Simulation summary

a shorted capacitor of wurtzite Ga0.67Sc0.33N (0001) between Al-ended IrAl(001) electrodes, 8 cation planes thick, ordered alloy with zigzag chains of the rarer cation, CsCl-type IrAl strained to fit the film, abrupt single-domain model / r2SCAN+rVV10 (remark: not checked against measurements) / zero-field P_z of the mid-film structure (layered hexagonal reference): 120.3 μC/cm2 / displacement field D in the middle of the film: 124.2 μC/cm2 / out-of-plane strain at the film center relative to bulk with the same in-plane lattice parameters: 0.4 % / mean cation–anion relative polar displacement along the plane normal in the bulk: 0.58 angstrom
HfZrO4 (space group Pc), W on Hf's site next to interstitial H, polar orthorhombic phase, Hf and Zr in alternate (001) planes, charge +1, spin 1, about C1 symmetry, nucleus: O with 1 W at 2.07 Å, 2 Zr at 2.15 to 2.28 Å and 1 Hf at 2.23 Å, 2.07 Å from the atom with the most spin / DD-PBE0 on HSE06 geometries (remark: the sign means little, as η is near 1) / ¹⁷O quadrupole coupling constant: 1.60 MHz
clean Mo(110), surface Mo atom (bonded to H and 10 Mo; level with the adsorbate-free surface's top heavy atom; one of 2 alike) beside reacted SiH2(NHtBu)2 (split into C8H21N2Si (on Mo) and H (on Mo)), adsorbed at an areal density of 0.65/nm² / r2SCAN ΔSCF on r2SCAN+rVV10 geometries (remark: its lab check passed, but had no case like this; other products may be lower) / E_B(Mo 3d5/2) (E_F = 0, calibrated to one experimental line): 227.72 eV / Mo 3d5/2 chemical shift referenced to the substrate's own Mo 3d5/2 line: -0.18 eV / Mo 3d5/2 CLS in the initial-state approximation, relative to the substrate peak: -0.08 eV / final-state term of ΔE_B(Mo 3d5/2) relative to the substrate peak: -0.10 eV
non-crystalline ZrSiO4, reaction Zr-O + NH3 → Zr-NH2 + H-O of one molecule with one Zr-O bond, at one representative 2.19 Å Zr–O bond, attacked Zr coordinated by 7 O, leaving O by 1 Si and 2 Zr at 102° and 105° to that bond / r2SCAN+rVV10 (remark: barely checked against measurements; a learned potential made the glass; other bonds change too; probably about 0.2 eV too low, to judge by coupled cluster on molecules; the search is unsure in glasses with a metal; includes the molecule's move from another atom, where it may react more easily; leaves out any barrier to the bond's final parting) / E_a (from the molecule's lowest state next to the bond): 1.59 eV
amorphous InGaZnO4 surface with 6.9 OH groups per nm², band of the Si-H stretch of SiH3 bonded to O (the highest in wavenumber of 3 such; one mode per cell) at the reacting site before the step O-H* + O-SiH3* → (O)2SiH2* + H2 (earlier: SiH3(NiPr2) binds at O-H and loses NiPr2 as HNiPr2), 1.2 nm² supercell / DFT-PBEsol (remark: such values missed their lab check in r2SCAN+rVV10; one small patch, and a learned potential made the glass) / harmonic normal-mode frequency: 2156 cm^-1
gaseous IrBr4, name: iridium tetrabromide / binary-encounter-Bethe (BEB) theory on G0W0 levels//ωB97X-D3(BJ) (remark: not checked against measurements; a ground state's spin is unsure) / total EI cross section (10 eV): 0.215 Å² / total EI cross section (12 eV): 1.56 Å² / total EI cross section (15 eV): 5.34 Å² / total EI cross section (20 eV): 11.2 Å² / total EI cross section (30 eV): 18.2 Å² / total EI cross section (50 eV): 22.9 Å²
amorphous HfO2 surface with 6.7 OH groups per nm², band of the bend of OH bonded to two Hf (the 4th highest in wavenumber of 5 such; one mode per cell) at the reacting site before the step O-H* + MoO2Cl2 → O-MoO2Cl* + HCl, 1.2 nm² supercell / rev-vdW-DF2 (remark: such values missed their lab check in r2SCAN+rVV10; one small patch, and a learned potential made the glass) / harmonic normal-mode frequency: 740 cm^-1
cubic Ir (iridium) (space group Fm-3m, no. 225), vacancy-assisted Rh migration, substitutional on the Ir site, paired with V_Ir / DFT (r2SCAN) (remark: not checked against measurements) / barrier to long-range 3D migration: 2.65 eV / peak energy of the highest impurity–vacancy exchange step, measured from the most strongly bound impurity–vacancy pair: 2.29 eV / binding energy of the solute–vacancy pair (positive values mean binding): 0.01 eV
free-standing ZrO2 slab (parent phase: monoclinic P21/c, orientation: (-111), cation layers: 6), 2 × H2O on each surface, 2 La replacing Zr with 1 O vacancy per 44 Å², dopants in the midplane layers / one-shot HSE06 on r2SCAN+rVV10 orbitals and geometries (remark: not checked against measurements) / La dissolution energy from hexagonal-phase La2O3, with monoclinic ZrO2 as by-product: 0.891 eV per La
BAs (F-43m) with Sn on 3.12% of the B sites (1.1×10²¹ cm⁻³), periodic array of neutral dopants, at the undoped r2SCAN lattice, no spin-orbit coupling / TASK on r2SCAN geometries (remark: not checked against measurements) / Fermi level relative to the conduction band minimum of the undoped host at the same electron concentration with a jellium background: 0.313 eV
reaction in water of the H2PO4⁻ anion with the silicon nitride model compound Si(OH)F2-NHSiH3 to break the Si–N bond, extra explicit waters: 3, etchant: 1 M, mechanism: associative / ωB97M-V/SMD//B3LYP-D4 (remark: this method missed its lab check; the change with temperature is unreliable; ωB97M-V's Si-N barriers are far below those from measured etch rates) / Gibbs energy of activation at 80 °C taken as the largest increase from the reactants or any preceding minimum: 33.6 kJ mol⁻¹ / base-10 logarithm of the per-bond Eyring rate in s⁻¹ at 80 °C and an etchant concentration of 1 mol L⁻¹: 7.9 / Gibbs energy of activation at 160 °C taken as the largest increase from the reactants or any preceding minimum: 50.9 kJ mol⁻¹ / base-10 logarithm of the per-bond Eyring rate in s⁻¹ at 160 °C and an etchant concentration of 1 mol L⁻¹: 6.8
atomic oxygen adsorbed on the Si–Ti-terminated (0001) surface of Ti5Si3, 2.1 oxygen atoms per square nanometre, energetically most favourable site / rev-vdW-DF2 / O local vibrational mode (LVM) frequency, lowest of three, host frozen: 409 cm^-1 / middle of three vibrational eigenfrequencies with only the O atom free to move: 410 cm^-1 / O vibrational frequency (highest of three modes, frozen lattice): 428 cm^-1
clean Al(111), Si atom (in Cl3Si; bonded to 3 Cl, and to Al of the surface) of the adsorbed product of the step SiCl4 → SiCl3* + Cl*, adsorbed at an areal density of 0.91/nm² / r2SCAN ΔSCF on r2SCAN+rVV10 geometries (remark: not checked against measurements; the product may have lower forms) / XPS chemical shift of Si 2p3/2 vs. Si bonded to 4 Cl in SiCl4(g) (adsorbate-free surface work function added): -4.59 eV / initial-state Si 2p3/2 binding energy shift (vs. Si bound to 4 Cl in gaseous SiCl4, work function of the adsorbate-free surface added): -1.92 eV / final-state (FS) term of the Si 2p3/2 CLS (ref. Si bound to 4 Cl in SiCl4 gas, adsorbate-free surface WF added): -2.67 eV
bare RuO2(110), ordered monolayer of the alcohol C4H10O (R-OH → RO* + H*, R = butyl, H* on a surface anion), 2.55 molecules per nm², 1 per cell / r2SCAN+rVV10 on rev-vdW-DF2 geometries (remark: this kind of calculation missed its lab check; r2SCAN+rVV10's magnetism here may be an artefact; such changes were mostly too negative; without spin, though the layer may be magnetic) / work function shift relative to the uncoated surface: -0.88 eV
amorphous gallium zinc oxide with an atomic Ga:Zn ratio of 5:1, O atom (bonded to 3 Ga; 3.52 Å from the defect) at interstitial H (charge +1; as a hydroxyl; nearest metals Ga at 2.3 Å, Ga at 2.4 Å, Ga at 2.5 Å, Ga at 2.6 Å and Ga at 3.4 Å) / DFT (r2SCAN) (remark: such values missed their lab check; a learned potential made the glass; includes a lasting rearrangement of the glass) / oxygen-17 quadrupolar coupling C_Q: 5.82 MHz / EFG asymmetry parameter η: 0.55
(0001)-oriented β-Si3N4 with 6.0 NH2 and 6.0 NH surface species per nm², loss peak (mostly the free N-H stretch of hydrogen-bonded NH2 bonded to Hf and Si) in the infrared difference spectrum (after less before, reacting groups only, field normal to the surface, 20 cm-1 line width) of the step N-HfCl2(NH2)* + NH3 → N-HfCl(NH2)2* + HCl (earlier: HfCl4 binds at N-H and loses Cl as HCl, then NH3 replaces the grafted group's Cl with NH2, releasing HCl), 1.5 nm² supercell / r2SCAN+rVV10 (remark: not checked against measurements; the product may have lower forms) / integrated IR intensity of a single line as high as the loss peak, per cell: 10 km/mol
rutile stannic oxide (space group P42/mnm, no. 136), Se-for-O substitution, charge q = 0, with off-site relaxation of Se / PBEsol (partly with r2SCAN force constants) + T-matrix (remark: not checked against measurements) / minimum resonant phonon-scattering frequency, sharp or broad, from the phase shifts δ(ω): 2.5 THz
tetragonal AlGaSb2 (space group P-4m2, no. 115), Mo-for-Ga substitution, alloy with an ordered atomic arrangement / hybrid DFT (HSE06) / PL FWHM (300 K, electron capture, initial charge +1): 0.21 eV
the reaction Mo(cyclo[CCHCHCHCHCH])(C6H6)* → Mo(C6H6)* + cyclo[CCHCHCHCHCH]* on Mo/Si-terminated tetragonal MoSi2(110) / RPBE//rev-vdW-DF2 (remark: this method puts whole depositions too far uphill) / energy of reaction with all species adsorbed separately: 0.25 eV
amorphous In-Ga oxide (In:Ga = 1:5), O atom (bonded to 3 Ga at 1.88 to 1.97 Å), defect-free, quenched sample 4 / HSE06 on r2SCAN geometries (remark: such values missed their lab check; a learned potential made the glass) / oxygen-17 quadrupolar coupling C_Q: 5.07 MHz
amorphous In2O3, In atom (bonded to 5 O; 2.80 Å from the defect) at interstitial H (charge -1; as a hydroxyl; nearest metals In at 2.3 Å, In at 2.7 Å, In at 2.7 Å, In at 2.8 Å and In at 3.1 Å) / LAK on r2SCAN geometries (remark: such values missed their lab check, which had only other elements; a learned potential made the glass; it may ionize in a larger cell; metals trap two of the electrons, and in HSE06 such forms are almost never as stable as charge +1; includes a lasting rearrangement of the glass) / ¹¹⁵In NQCC (C_Q): 162 MHz
Hf–O bond cleavage in Hf(OH)3-OHf(OH)3 (a cluster model of HfO2) by H2O2 in aqueous solution with the reagent's O–O bond left intact, 3 additional explicit water molecules, 1 M etchant, pathway in which the metal first binds the incoming group / LC-ωPBE-D3(BJ)/SMD//B3LYP-D4 (remark: this method missed its lab check; the change with temperature is unreliable; the metal has fewer neighbors than in many solids, so may react far more easily than its film; the metal may hold too few waters; ωB97M-V's barriers on metals are below measured ones; forms with a further bridge, which can be much lower, were left out) / base-10 logarithm of the per-bond Eyring rate in s⁻¹ at 80 °C and an etchant concentration of 1 mol L⁻¹: 4.2
reaction of [Hg(C3H4N2)(H2O)5]²⁺ with C3H4N2 in water to give [Hg(C3H4N2)2(H2O)2]²⁺ and 3 H2O, ligand, in any protonation state: pyrazole / ωB97M-V/C-PCM//B3LYP-D4 with no outer waters (remark: the same calculation in ωB97M-V/SMD missed its lab check) / decadic logarithm of the complexation constant at 25 °C: 5.9
transition state for the abstraction channel leading to SiHCl2 + GeH3Cl in the gas-phase reaction of SiHCl3 with GeH3, doublet pathway / ωB97X-D3(BJ) / abs(ν_imag): 405 cm^-1 / bond length d_Si–Ge of the additional bond between the two reacting species: 4.78 angstrom / Mayer bond order of the additional Si–Ge bond between the two reactants: 0.15 / net Hirshfeld charge on the first reactant moiety: -0.12 e / total spin population on the atoms of the first reactant: 0.62